ferroelectric NbLiO3, Al interstitial by r2SCAN (remark: a lower state may be missing) → number of singly occupied orbitals in the +2 charge state 1
amorphous SiO2 with 4.1 OH per nm², band of the Si-O stretch of O bonded to Hf and Si (mixed with the symmetric Hf-O stretch of O bonded to Hf and Si; the higher in wavenumber of 2 such; one mode per cell) at the reacting site after the step O-H* + O-HfCl3* → (O)2HfCl2* + HCl (earlier: HfCl4 binds at O-H and loses Cl as HCl), 1.5 nm² cell by rev-vdW-DF2 (remark: such values missed their lab check in r2SCAN+rVV10; one small patch, and a learned potential made the glass; the product may have lower forms) → harmonic wavenumber 1041 cm⁻¹
H-capped silicon (100)-(2×1) surface, one H on each atom of the dimers, reaction AsH3 → AsH2* + H* (opening one of the surface's Si-Si bonds), slab cell with a surface area of 1.18 nm² by optB88-vdW//r2SCAN+rVV10 (remark: not checked against measurements) → final-state energy with products adsorbed, relative to reactants at infinite separation -0.55 eV
C2H6 on the (111) surface of platinum by optB88-vdW//rev-vdW-DF2 (remark: the same calculation in rev-vdW-DF2 missed its lab check) → adsorption energy (negative values indicate binding) -0.35 eV, formation energy referenced to gas-phase CH4 and H2 0.36 eV